Simulation summary

Ag6 Al2 Cu3 In1 (C2/m) by r2SCAN+D3(BJ)-ATM (remark: doubtful: it includes the strain energy of another functional's geometry) → enthalpy of mixing ΔH_mix from the P4/mmm end members Ag2CuAl and Ag2CuIn 7.421 meV/atom